LiAmTiO4 (#129) by r²SCAN -> magnetic moment 0.86 μB per atom
GdCI (C2/m) by HSE -> calculated band gap 0.00 eV